Ba4TbO(BO3)3 [Cm] was studied in DFT-r2SCAN, where its static relative permittivity equals 11.7.

Ag2CdZn3Ga2S8 [P1] was studied in r²SCANh, where its static relative permittivity equals 8.4.

Within DFT-r2SCAN, zircon-type ZrSiO₄ is found to have a static relative permittivity of 12.4. Measurements on it find a static permittivity of 12.5 (zircon).

Ba1 Hg1 O2 [R3̄m] was studied in DFT-r2SCAN, where its static relative permittivity equals 7.9.